At the r²SCAN-D4//ωB97X-D3(BJ) level, Cl atom elimination from TiCl₂(NH₃) upon gas-phase electron capture to leave the TiCl(NH₃)⁻ anion (remark: not checked against measurements) shows a thermochemical threshold at 0 K of 4.50 eV.

According to RPBE, O at the asymmetric 31° grain boundary (-5 -3 4)/(-3 2 1) in θ-CuAl2 (lowest arrangement found, 3.63 solute atoms per nm²) (remark: not checked against measurements; the solute changed the boundary's structure) has a mean E_seg per solute atom (vs. most stable site in bulk CuAl₂, negative = bound) of -0.32 eV.

At the optB88-vdW//r²SCAN+rVV10 level, the reaction O-H* + MoOCl4 → O-MoOCl3* + HCl at a full inhibitor layer of aniline (bound by aniline + OH* → C6H6N* + H2O; 4.5 per nm²) on amorphous Al₂O₃ with 7.2 OH per 100 Å² of surface (A = 1.11 nm² per cell) (remark: not checked against measurements; from a constrained structure, not a true saddle; one patch of a glass that a learned potential made; the slab has a lower form) shows a transition-state energy relative to the separated reactants of 2.49 eV and an inhibitor-induced shift in transition-state energy (inhibited minus uninhibited surface, each at its best site) of 3.69 eV.

At the r²SCAN with HSE06 band edges level, an interstitial Cr atom (Crᵢ) in zinc-blende Ge₀.₅Si₀.₅ (dopant-favourable growth limit, μ_Cr − μ_Cr(elemental) = -0.79 eV) (remark: a lower state may be missing; the defect may not keep this charge in a larger cell; not checked against measurements) shows an E_form at the VBM (q = +2) of 2.51 eV and an E_form at the VBM (q = -2) of 6.15 eV.

At the PBEsol ΔSCF on r²SCAN+rVV10 geometries level, an O atom (bonded to H and C; donating an H bond to N) of intact adsorbed acetic acid on clean (100)-oriented TiN surface (adsorption density 0.86 nm⁻²) (remark: its lab check passed, but had no case like this; the hole is probably overscreened in this small cell) shows an E_B(O 1s) (E_F = 0, calibrated to one experimental line) of 533.63 eV.

At the ωB97M-V//ωB97X-D3(BJ) (ωB97X-V for some structures) level, the oxygen-transfer redox reaction Ru(C₆H₆)(g) + N₂O(g) → RuO(C₆H₆)(g) + N₂(g) shows an Eckart tunneling correction factor for the highest transition state on the singlet pathway at 100 °C of 1, an Eckart tunneling correction factor for the highest transition state on the singlet pathway at 200 °C of 1, an Eckart tunneling correction factor for the highest transition state on the singlet pathway at 300 °C of 1 and an Eckart tunneling correction factor for the highest transition state on the singlet pathway at 400 °C of 1.

At the r²SCAN level, polar orthorhombic ZrO₂ (space group Pca2₁) ((001) film, biaxial strain ε = -1%, lowest-lying unconstrained +P to −P path found, 32 f.u.) (remark: not checked against measurements) shows an activation barrier for ferroelectric switching of 31.4 meV per formula unit.

According to RPBE, the Rh adatom on Rh-terminated Pnma Rh2Si(100) (unreconstructed surface, lowest-energy termination) (remark: the same calculation in r2SCAN missed its lab check on pure metals' adatoms; a lower path may exist) has a diffusion barrier E_m perpendicular to [010] of 1.32 eV and a Q_⊥ (E_f + E_m) for diffusion perpendicular to [010], stoichiometric crystal at 300 °C of 1.74 eV.

At the r²SCAN+rVV10//rev-vdW-DF2 level, the process that consumes Mo(C₆H₆)₂(g) and 6 H₂(g) and evolves 6 C₂H₄(g) per atom of solid molybdenum deposited (remark: this method missed its lab check, putting depositions too far uphill) shows an electronic reaction energy ΔE_r of -0.32 eV, a reaction Gibbs energy at 200 °C with all gaseous species at partial pressures of 1 bar of -0.05 eV, a reaction Gibbs energy at 300 °C with all gaseous species at partial pressures of 1 bar of -0.16 eV and a reaction Gibbs energy at 400 °C with all gaseous species at partial pressures of 1 bar of -0.25 eV.

At the DD-RSH-CAM level, Sn incorporated on the Cd sublattice (Sn_Cd) in wurtzite cadmium selenide (remark: a charge may not be stable) shows a PL band width W(300 K) for hole capture by the +1 state of 0.39 eV.

According to r²SCAN+rVV10//rev-vdW-DF2, atomic Co adsorbed on Co/Si-terminated CoSi(100) precovered with 9.4 SiCl per nm² (1.17 nm² cell) (remark: the same calculation in rev-vdW-DF2 missed its lab check on clean surfaces; the energy of spin polarization is rev-vdW-DF2's; the slab's lower magnetic state isn't used) has a ΔΔE_ads vs. clean surface (positive = weaker binding) of -1.99 eV.

At the r²SCAN level, orthorhombic BaIn₂ (Imma) (r2SCAN-optimized geometry with lattice parameters a < b < c) shows a Sharvin conductance per unit area through the (001) plane of 0.106 ×10¹⁵ S/m², a Sharvin conductance per unit area through the (100) plane of 0.148 ×10¹⁵ S/m², a Sharvin conductance per unit area through the (010) plane of 0.0947 ×10¹⁵ S/m², a Sharvin conductance per unit area through the (110) plane of 0.140 ×10¹⁵ S/m², a Sharvin conductance per unit area through the (101) plane of 0.143 ×10¹⁵ S/m² and a Sharvin conductance per unit area through the (011) plane of 0.106 ×10¹⁵ S/m².

According to DD-RSH-CAM, an interstitial Mg atom (Mgᵢ) in α-germanium selenide (Pnma) (remark: the guest may have taken a host atom's site; this charge state isn't settled) has a d_min(Mg–Se), q = 0 of 2.47 Å.

At the PBEsol on r²SCAN+rVV10 geometries level, a free-standing (111) film of 5 cation layers cut from monoclinic (P21/c) Hf0.5Zr0.5O2 (Hf and Zr in alternate planes, 1×2 cell, bare) (remark: not checked against measurements) shows a surface energy σ (mean of both faces) of 1.3 J/m^2, a ΔE_tot w.r.t. the bulk P21/c phase of 409.5 meV per cation and an abs. face-to-face vacuum-level offset of 0.01 eV.

According to RPBE//r²SCAN+rVV10, the reaction SiH2Cl2(g) → SiH2Cl* + Cl* (dissociative adsorption; SiH2Cl goes to the P atom and Cl to the Si atom) at the two atoms of one dimer (bare Si and bare P) on hydrogen-passivated (2×1) reconstruction of the silicon (001) surface, outside the reaction site (A = 2.36 nm² per surface cell) (remark: not checked against measurements) has an E_ads before reaction (negative = bound) of 0.20 eV and a reaction energy ΔE, separated reactants → product of 0.10 eV.

At the LAK on r²SCAN geometries level, SnO2 (P42/mnm) with Nb on 2.08% of the Sn sites (5.7×10²⁰ cm⁻³) (periodic array of neutral dopants, at the undoped r2SCAN lattice, no spin-orbit coupling) (remark: not checked against measurements; dopant states pin the Fermi level, so the carrier count is an estimate) shows an impurity potential seen by electrons 1.07 eV from E_C at a crystal momentum transfer of 0.57 Å⁻¹ (rms matrix element × V_cell) of 53 eV Å³.

At the r²SCAN level, an O atom (bonded to 3 Ga and 1 Zn; 2.14 Å from the defect) at an O vacancy holding one H (charge -1; as H on metal; the missing O was bonded to 3 Ga; nearest metals Ga at 1.5 Å, Ga at 1.7 Å, Ga at 1.9 Å, Ga at 3.3 Å and Ga at 3.5 Å) in Ga-Zn-O in the amorphous phase (Ga:Zn at. ratio 5:1) (remark: such values missed their lab check; a learned potential made the glass; metals trap two of the electrons, and in HSE06 such forms are almost never as stable as charge +1) shows a nuclear quadrupole coupling constant C_Q of ¹⁷O of -2.35 MHz and an electric field gradient asymmetry parameter of 0.25.

According to rev-vdW-DF2, decomposition of adsorbed CF₃C(O)₂CHC(O)O to adsorbed CF₃C(O)O and adsorbed CHC(O)O on the Cu(111) surface (remark: not checked against measurements) has a reaction energy for separately adsorbed reactants and products of -0.36 eV.

At the PBE0-D3(BJ)//ωB97X-D3(BJ) level, the gas-phase dissociative electron attachment e⁻ + SiHF → SiF⁻ + H (remark: not checked against measurements) shows a thermochemical threshold at 0 K of 2.03 eV.

At the ωB97M(2) with measured sublimation enthalpies and rev-vdW-DF2's formation energy of the solid level, the reaction Pt(CH3)2(CO)2(g) + 1/2 Si2H6(g) → PtSi(s) + 2 CO(g) + 3/2 H2(g) + 2 CH3(g) (remark: the same calculation in ωB97M-V missed its lab check) shows a change in enthalpy on reaction, ΔH, at 298 K of 1.76 eV.

At the HSE level, C incorporated on the N sublattice next to an Al-site vacancy (C_N–V_Al) in AlN (aluminum nitride) (charge -1, spin 1/2, about Cs symmetry, nucleus: N with 4 Al at 1.88 to 1.90 Å, 2.91 Å from the atom with the most spin, mean of 2 alike) (remark: this charge is never the stable one) shows an isotropic part of the nitrogen-14 hyperfine tensor of 3.42 MHz, a ¹⁴N dipolar HFCC A_dip (A∥ = A_iso + 2A_dip) of 2.12 MHz, a ¹⁴N nuclear quadrupole coupling constant of -0.05 MHz, a local spin population from Voronoi analysis of 0.035 electrons, a spin-up minus spin-down s occupation in the atom's PAW sphere of 0.002 electrons and a site-projected net spin of p character (PAW sphere) of 0.026 electrons.

At the r²SCAN+rVV10 level, the otherwise clean, siloxane-terminated (0001) surface of α-quartz SiO₂ at an adsorbed HF coverage of 1.4 nm⁻² (surface area of 1.44 nm² per cell) (remark: a rebuilt layer, which a real surface needn't reach) shows an average Bader charge, before surface modification, on surface Si atoms that receive 1 added F of 3.35 e, a mean net atomic charge (Bader) after modification, surface Si with 1 added F neighbors of 3.37 e, a starting mean length of the surviving Si–O back bonds at surface Si to which 1 added F will be bonded of 1.607 Å and a mean Si–O back-bond length after modification, intact back bonds of surface Si bonded to 1 added F of 1.606 Å.

At the ωB97M-V//ωB97X-D3(BJ) level, the separation of gas-phase Os(OH) into neutral Os and OH fragments (remark: not checked against measurements; includes a large, rough spin-orbit shift) shows a ΔE_diss(0 K) of 3.56 eV.

According to HSE06 on r²SCAN+rVV10 geometries, Sc-doped rocksalt AlN with 37.5% of the cation sites substituted (σ = 0, single SQS configuration, Al₃₀Sc₁₈N₄₈) (remark: the same calculation in r2SCAN+rVV10 missed its lab check) has a total energy difference with respect to the wurtzite phase of 83.8 meV per formula unit.